the study of a defect (r2SCAN, against HSE06's band edges) run on Ba3In2(PO4)4 (space group P21/c, monoclinic), O vacancy (VO) finished: E_form (mid-gap Fermi level, growth conditions favoring the defect) = 1.40 eV
the study of a defect (r2SCAN+rVV10, against HSE06's band edges, with one trapped carrier's self-interaction removed) run on Mg4Te3S (space group Pmm2, orthorhombic), substitutional Li on the Mg site (LiMg) finished: E_form (mid-gap Fermi level, growth conditions favoring the defect) = 0.21 eV
the study of a defect (r2SCAN, against HSE06's band edges) run on Mg3HgS4 (space group P-43m, cubic), interstitial H atom (H_i) finished: E_form (mid-gap Fermi level, growth conditions favoring the defect) = 1.04 eV
the study of a defect (r2SCAN, against HSE06's band edges) run on 4H-SiC (space group P63mc), In on Si's site finished: E_form (mid-gap Fermi level, growth conditions favoring the defect) = 3.16 eV, mid-gap defect formation energy minimised over sites and allowed chemical potentials = 3.16 eV
the study of a defect (r2SCAN, against HSE06's band edges) run on SrIn2O4 (space group Pnma, orthorhombic), substitutional Fe on the In site (FeIn) finished: E_form (mid-gap Fermi level, growth conditions favoring the defect) = 0.65 eV
the study of a defect (r2SCAN, against HSE06's band edges) run on Ba2ErBiO6 (space group C2/m, monoclinic), substitutional Rh on the Bi site (RhBi) finished: E_form (mid-gap Fermi level, growth conditions favoring the defect) = 0.40 eV
the study of a defect (r2SCAN, against HSE06's band edges) run on orthorhombic perovskite LaGaO3, interstitial Ag atom (Ag_i) finished: E_form (mid-gap Fermi level, growth conditions favoring the defect) = 6.61 eV, midgap interstitial formation energy E_form relative to the elemental phase = 6.61 eV
the study of a defect (r2SCAN+rVV10, against HSE06's band edges) run on Mg4CdSe5 (space group P3m1, trigonal), substitutional Bi on the Se site (BiSe) finished: E_form (mid-gap Fermi level, growth conditions favoring the defect) = 1.75 eV
the study of a defect (r2SCAN, against HSE06's band edges) run on wurtzite CdSe (space group P63mc, hexagonal), interstitial C atom (C_i) finished: E_form (mid-gap Fermi level, growth conditions favoring the defect) = 5.02 eV, midgap interstitial formation energy E_form relative to the elemental phase = 5.02 eV
the study of a defect (r2SCAN+rVV10, against HSE06's band edges) run on Sb4Se3S3 (space group Pmc21, orthorhombic), substitutional Cr on the Sb site (CrSb) finished: E_form (mid-gap Fermi level, growth conditions favoring the defect) = 1.13 eV
the study of a defect (r2SCAN+rVV10, against HSE06's band edges, with one trapped carrier's self-interaction removed) run on orthorhombic PbO, substitutional Na on the Pb site (NaPb) finished: E_form (mid-gap Fermi level, growth conditions favoring the defect) = 0.69 eV
the study of a defect (r2SCAN+rVV10, against HSE06's band edges) run on Ga4SbAs3 (space group P-43m, cubic), interstitial F atom (F_i) finished: E_form (mid-gap Fermi level, growth conditions favoring the defect) = 1.12 eV, midgap interstitial formation energy E_form relative to the elemental phase = -2.67 eV
the study of a defect (r2SCAN, against HSE06's band edges) run on ZrO2 (space group Pca21, orthorhombic), O interstitial (O_i) finished: E_form (mid-gap Fermi level, growth conditions favoring the defect) = 1.48 eV, midgap interstitial formation energy E_form relative to the elemental phase = 0.38 eV
the study of a defect (r2SCAN+rVV10, against HSE06's band edges) run on Ba3TaAs3O (space group Pnma), Hf on Ta's site finished: E_form (mid-gap Fermi level, growth conditions favoring the defect) = 0.18 eV, mid-gap defect formation energy minimised over sites and allowed chemical potentials = 0.18 eV
the study of a defect (r2SCAN+rVV10, against HSE06's band edges) run on Ag2HgGeTeSe3 (space group Cm, monoclinic), Ag interstitial (Ag_i) finished: E_form (mid-gap Fermi level, growth conditions favoring the defect) = 0.41 eV, midgap interstitial formation energy E_form relative to the elemental phase = 0.38 eV
the study of a defect (r2SCAN+rVV10, against HSE06's band edges) run on β-SnS (space group Cmcm, orthorhombic), interstitial Ca atom (Ca_i) finished: E_form (mid-gap Fermi level, growth conditions favoring the defect) = 2.48 eV, midgap interstitial formation energy E_form relative to the elemental phase = -1.50 eV
the study of a defect (r2SCAN, against HSE06's band edges) run on BeCN2 (space group I-4m2), interstitial Li finished: E_form (mid-gap Fermi level, growth conditions favoring the defect) = 2.17 eV, midgap interstitial formation energy E_form relative to the elemental phase = 0.35 eV
the study of a defect (r2SCAN, against HSE06's band edges) run on Cu2Al2Se3S (space group C2, monoclinic), substitutional Hg on the Al site (HgAl) finished: E_form (mid-gap Fermi level, growth conditions favoring the defect) = 0.25 eV
the study of a defect (r2SCAN, against HSE06's band edges) run on tetragonal CdP2, interstitial H atom (H_i) finished: E_form (mid-gap Fermi level, growth conditions favoring the defect) = 1.50 eV
the study of a defect (r2SCAN, against HSE06's band edges, with one trapped carrier's self-interaction removed) run on rutile GeO2, substitutional Ga on the Ge site (GaGe) finished: E_form (mid-gap Fermi level, growth conditions favoring the defect) = 0.69 eV
the study of a defect (r2SCAN+rVV10, against HSE06's band edges) run on SrBi2O4 (space group C2/m, monoclinic), substitutional Ni on the Bi site (NiBi) finished: E_form (mid-gap Fermi level, growth conditions favoring the defect) = 1.21 eV
the study of a defect (r2SCAN, against HSE06's band edges) run on In4Sn3O12 (space group P-1), interstitial Zn finished: E_form (mid-gap Fermi level, growth conditions favoring the defect) = -1.31 eV, midgap interstitial formation energy E_form relative to the elemental phase = -1.78 eV
the study of a defect (r2SCAN+rVV10, against HSE06's band edges) run on Sb3AsS6 (space group Pmc21, orthorhombic), substitutional Sn on the As site (SnAs) finished: E_form (mid-gap Fermi level, growth conditions favoring the defect) = 0.33 eV
the study of a defect (r2SCAN, against HSE06's band edges) run on Ba3SnO4 (space group Pmn21, orthorhombic), substitutional Cu on the Sn site (CuSn) finished: E_form (mid-gap Fermi level, growth conditions favoring the defect) = 1.18 eV